Formula	Symmetry	System	Functional	Remark	Result
Sc$_{4}$BaSi$_{3}$	#123	-	PBE	without LO-TO splitting	highest optical phonon frequency at Γ 331 cm^-1
MoAsI	Pnma	-1% biaxial strain in the (001) plane	PBE+D3(BJ)	-	electronic DOS in a window of about ±0.4 eV centered on the Fermi energy 0.575 states/eV per atom; total energy per atom referenced to zero strain 2.415 meV per atom; mean in-plane stress σ$_{∥}$ (positive = tensile) -1.684 GPa